Computed values

| crystal | system | method | remark | result |
|---|---|---|---|---|
| free-standing brookite TiO2 nanosheet with (001) faces and 6 cation layers | indexed on a 9.2 × 5.4 × 5.1 Å cell, at +2% biaxial strain, bare | r2SCAN on r2SCAN+rVV10 geometries | not checked against measurements | surface energy (mean of both faces, relative to the equally strained crystal) 1.0 J/m²; magnitude of the difference between its faces' vacuum levels 0.00 eV |
| Si(100)-(2×1), with one F on each dimer atom | etch step (*Si)2(*SiF)SiF + HF(g) → (*Si)2SiF2 + *SiHF (HF breaking the Si-Si dimer bond; biaxially strained by -2%), 1.14 nm² cell | transition-state theory on HSE06-D3(BJ)//r2SCAN+rVV10 with a ωB97M-V cluster correction | r2SCAN+rVV10 missed its lab check on barriers | log10 of the rate of crossing the barrier in s⁻¹ (from the gas at 1 Torr, per free site, 25 °C) -18.7; log10 of the rate of crossing the barrier in s⁻¹ (from the gas at 1 Torr, per free site, 250 °C) -9.4; log10 of the rate of crossing the barrier in s⁻¹ (from the gas at 1 Torr, per free site, 600 °C) -4.4; log10 of the rate constant of crossing the barrier in s⁻¹ (from the adsorbed state, 25 °C) -13.9; log10 of the rate constant of crossing the barrier in s⁻¹ (from the adsorbed state, 250 °C) -2.7; log10 of the rate constant of crossing the barrier in s⁻¹ (from the adsorbed state, 600 °C) 3.3 |